Simulation summary

When the (11-20) CsMnInCl6 surface [No. 149] (t_film = 6.5 Å) is calculated with PBEsol+DMFT, the largest lasting moment of a d shell in the paramagnet is 4.863 μB and the largest instantaneous moment of a d shell is 4.877 μB.
We ran r2SCAN on a neutral Ca vacancy in CaB2S4 [Cc] (42-atom cell) and found that its calculated widest gap near the Fermi level is 2.752 eV and its calculated gap between filled and empty levels is 0.000 eV.
When Sb substituting for Zn in BeZnS2 [Pna21] (1 in 8) is calculated with vdW-DF-cx+U, the net spin moment of the cell is 0.997 μB and the largest spin moment on one atom is 0.283 μB.
When Cl substituting for O (site 6 of 6) in Pb3Ti2SnO9 [Pmm2] (1 in 18) is calculated with HSE06, the calculated widest gap near the Fermi level is 2.008 eV and the calculated gap between filled and empty levels is 0.000 eV.
We ran HSE06 on the (110) V2MoCr surface [No. 225] (t_film = 6.3 Å) (remark: doubtful: it includes the strain energy of another functional's geometry) and found that its surface energy is 3.2 J/m².
We ran r2SCAN on the (010) InSb3Se6 surface [No. 11] (t_film = 8.2 Å) and found that its electron affinity is 4.1 eV.
We ran WC on a neutral Bi-on-Sn antisite in LaSnBi2 [No. 123] (32-atom host supercell) and found that its density of states within about 0.4 eV of the Fermi level is 0.619 states/eV per atom.
We ran PBEsol on Li substituting for Cd in CdP2 [Pna21] (1 in 8) and found that its substitution energy is 0.2 eV.
We ran HSE06 on the (100) Ba2LaRh surface [No. 129] (t_film = 6.1 Å) and found that its calculated band gap is 0.0 eV.
We ran r2SCAN+D3(BJ) on NbVI6 [No. 162] and found that its largest spin moment on one atom is 2.571 μB.
When an Ag-on-Pd substitution in Pd2Cu13 [No. 2] (site fraction 1/4) is calculated with r2SCAN, the density of states within about 0.4 eV of the Fermi level is 0.299 states/eV per atom.
We ran r2SCAN on the (010) surface plane of scandium(III) telluride (Sc2Te3) [No. 12] (t_film = 18.2 Å) and found that its ionization potential is 5.1 eV.
When a Zn-on-In substitution (site 5 of 5) in ordered In2.5Al0.5N2P [No. 156] (dopant: Zn, 20%) is calculated with GAM, the density of states within about 0.4 eV of the Fermi level is 0.160 states/eV per atom.
We ran GAM on the (001) TaNi4P2 surface [No. 136] (t_film = 5.2 Å) (remark: doubtful: it includes the strain energy of another functional's geometry) and found that its surface energy is 2.1 J/m².
When Ge substituting for N in β-SrCN2 [R-3m] (1 in 16) is calculated with TASK, the net spin moment of the cell is 1.001 μB and the largest spin moment on one atom is 0.336 μB.
When ordered GaP0.2As0.8 [No. 119] is calculated with SCAN+rVV10 (remark: doubtful: it includes the strain energy of another functional's geometry), the formation energy is -0.4 eV per atom.